Calculated properties

1. erbium-doped HfO₂ in the polar Pca2_1 phase, Er on 6.25% of cation sites with compensating V_O on 1.56% of O sites, clamped to the polar phase's (001) plane at +2% biaxial strain, in its own lowest orientation, one quasi-random Hf30Er2O63 cell: DFT (LDA) (remark: not checked against measurements) energy difference from the polar Pca2_1 film, E − E_film(Pca2_1) -14.4 meV per formula unit
2. alpha-Ge, substitutional Au dopant, at the measured lattice, charge 0, spin 1/2, about Cs symmetry, nucleus: Ge with 3 Ge at 2.41 to 2.47 Å and 1 Au at 2.48 Å, 3.89 Å from the atom with the most spin: r2SCAN on HSE06 geometries (remark: sensitive to the k-mesh; rough, as it's sensitive to the k-mesh; the isotropic part lacks core polarization) isotropic component of the germanium-73 hyperfine tensor 3.28 MHz, ⁷³Ge anisotropic hf coupling A_aniso (A∥ = A_iso + 2A_aniso) 0.59 MHz
3. amorphous mixed oxide of indium, gallium and zinc in the atomic proportions 2:3:1, O atom (neighbours Zn at 1.97 Å (which has 5 O), Ga at 1.98 Å (5 O), In at 2.24 Å (5 O), In at 2.41 Å (5 O)), defect-free, quenched sample 4: DFT-r2SCAN (remark: not checked against measurements; a learned potential made the glass) O 1s binding energy shift without final-state effects, relative to the O average in the defect-free film -0.46 eV
4. Si₂W [I4/mmm], Ir diffusing by the vacancy mechanism, starting from Ir on Si's site and a vacancy of Si, whose lowest pair has Ir moved to W's site: PBEsol on r2SCAN geometries (remark: not checked against measurements; an upper bound; sensitive to the numerical settings; activation energies built on it missed their lab check) migration barrier within the (001) plane 1.08 eV, upper limit on the migration energy for diffusion in all three dimensions 3.35 eV, highest saddle-point energy for solute jumps, relative to the most stable solute–vacancy pair 0.58 eV
5. all-amorphous ZrO₂-on-Al₂O₃ stack, Al atom (bonded to 4 O at 1.76 to 1.95 Å and 1 Zr at 3.20 Å; 1.8 Å from the defect's centre; 1.0 Å into the amorphous Al2O3 from the interface) at an O vacancy (charge +1; spin moment 1 μB; 0.5 Å into the amorphous Al2O3 from the interface) in a stack: PBEsol ΔSCF on HSE06 geometries (remark: atoms' shifts narrowly missed their lab check; one small model of the interface; the mean of any spin-split line; includes a move of the unpaired electrons, which photoemission may not show; the frozen core made Al's shifts 12% off in test molecules) Al 2p BE shift vs. the same atom without the defect -0.39 eV
6. surface reaction of adsorbed Al(CH₃)₃I with adsorbed Cu, giving adsorbed Al(CH₃)₂I and Cu(CH₃), on the mixed Al/Cu-terminated (001) face of η2-CuAl with axes ordered b < c < a: harmonic transition-state theory on RPBE//rev-vdW-DF2 (remark: the barrier may be too low, as DFT didn't follow the whole path) log10 k_fwd (s⁻¹ per site, unit coverages) at 200 °C 9.2, log10 k_fwd (s⁻¹ per site, unit coverages) at 300 °C 9.9, log10 k_fwd (s⁻¹ per site, unit coverages) at 400 °C 10.4, log10 of the reverse rate coefficient in s⁻¹ per surface site at 300 °C, for unit coverages of the reacting species 4.8
7. sublimation Zr2(C6H15NSi)2(NMe2)4(s) → Zr2(C6H15NSi)2(NMe2)4(g) (C6H15NSi has SMILES CC[Si]([N-2])(CC)CC), molecular crystal, space group P21/c, 2 formula units per primitive cell, hypothetical packing copied from the Ti analogue: rev-vdW-DF2 (remark: this method missed its lab check on differences between like compounds; this functional's sublimation energies depend on the pseudopotentials) static-lattice sublimation energy 147.1 kJ/mol, sublimation enthalpy ΔH_sub at 298 K 145.3 kJ/mol, cohesive energy of the crystal relative to unrelaxed molecules 160.0 kJ/mol, negative of the monomer deformation energy in the crystal (−E_def) -13.0 kJ/mol
8. Cl adsorbed on clean In₀.₅Ga₀.₅As(110), coverage 2.7 nm⁻², reaction Cl(g) → Cl(surface), 1.46 nm² cell: r2SCAN+rVV10 (remark: this method missed its lab check on metals; a rebuilt layer, which a real surface needn't reach; the alloy is an ordered stand-in) average reaction energy from zero to this coverage -3.34 eV
9. surface-fluorinated α-Al₂O₃(0001), 10.2 F nm⁻², ligand transfer F* + SiBr4 → Br* + SiFBr3, which hands Br to a top Al atom (originally bonded to 2 O and 2 F), 1.37 nm² cell: transition-state theory on r2SCAN+rVV10 (remark: this method missed its lab check on barriers; the starting site has a lower form) log10(rate/s⁻¹) per free site, from the gas at 1 Torr and 150 °C -2.4, log10(rate/s⁻¹) per free site, from the gas at 1 Torr and 250 °C -1.9, log10(rate/s⁻¹) per free site, from the gas at 1 Torr and 350 °C -1.6, base-10 logarithm of the forward rate constant in s⁻¹ at 150 °C, with the adsorbed state as the initial state 5.5, base-10 logarithm of the forward rate constant in s⁻¹ at 250 °C, with the adsorbed state as the initial state 6.8, base-10 logarithm of the forward rate constant in s⁻¹ at 350 °C, with the adsorbed state as the initial state 7.6
10. fluorine interstitial close to the amorphous HfO₂/amorphous InGaZn₄O₇ interface, 3.3 Å into the amorphous InGaZn4O7 from interface 1, bonded to 1 In + 1 Zn at charge -1: DFT-r2SCAN (remark: one site in one model; shallow levels aren't counted; includes a wider rearrangement of the stack) only stable charge state within the gap of amorphous InGaZn₄O₇ -1 e
11. amorphous GaZnO_x (Ga/Zn = 1/1), O atom (bonded to 2 Ga and 1 Zn; 3.78 Å from the defect) at interstitial H (charge +1; as a hydroxyl; nearest metals Zn at 2.3 Å, Zn at 2.4 Å, Zn at 2.4 Å, Zn at 2.6 Å and Ga at 3.6 Å): DFT-r2SCAN (remark: not checked against measurements; a learned potential made the glass; without the cell's charged background, about 0.2 eV higher per unit of positive charge; with the core hole its sign may differ) O 1s binding energy shift without final-state effects, relative to the O average in the defect-free film -0.50 eV, initial-state O 1s core-level binding energy shift relative to the same atom in the defect-free structure -0.03 eV
12. Ni₂Si [Pnma], Na dopant on a Si site: DFT-r2SCAN Bader charge on Na 0.73 e, local magnetic moment on Na 0 μB, relaxation volume 5.6 Å^3, shortest sodium-nickel distance 2.43 Å, shortest sodium-silicon distance 3.01 Å
13. bare β-Si3N4(0001), reaction ZrCp(NMe2)3 → Zr(C5H5)(NMe2)2* + NMe2* (dissociative adsorption), 1.50 nm² cell: rev-vdW-DF2//r2SCAN+rVV10 (remark: not checked against measurements) energy of adsorption of the unreacted species (exothermic taken as negative) -6.03 eV, final-state energy referenced to the separated reactants -5.31 eV
14. bilayer of H-WSTe (S-W-Te from the bottom) on H-WSTe (Te-W-S from the bottom) in AbA BcB stacking, sites lettered from the bottom, anions in capitals: rev-vdW-DF2 with spin-orbit coupling (remark: not checked against measurements) calculated band gap 0.34 eV
15. bare AlN (101̄0) substrate, surface N atom (bonded to 3 Al, and to Si of the adsorbate; 0.1 Å above the adsorbate-free surface's top heavy atom) beside intact adsorbed SiHCl3, coverage 1.08 per nm²: r2SCAN ΔSCF on r2SCAN+rVV10 geometries (remark: its lab check passed, but had no case like this; partly dissociated, with a bond stretched by over 18%; at best metastable, as a reacted form is lower) binding energy E_b of the nitrogen 1s level with respect to the vacuum level of the surface without adsorbates (calibrated to one measured line) 402.27 eV, E_B(N 1s) − E_B(substrate N 1s) 1.16 eV, N 1s CLS in the initial-state approximation, relative to the substrate peak 0.96 eV, N 1s core-level shift from the substrate line (final-state part only) 0.20 eV
16. InF3(01-12), ligand transfer F* + SnCl4 → Cl* + SnFCl3, which hands Cl to a top In atom (originally bonded to 6 F), 1.17 nm² cell: ωB97M-V//r2SCAN+rVV10 (remark: r2SCAN+rVV10 missed its lab check on barriers; a higher saddle may lie on the way; a lower path may exist; the barrier may be largely the molecule's release from another site; the saddle may be that of another motion) reaction barrier with respect to the adsorbed reactant 0.99 eV, apparent activation barrier relative to the separated reactants -0.45 eV, backward barrier from an intermediate 0.47 eV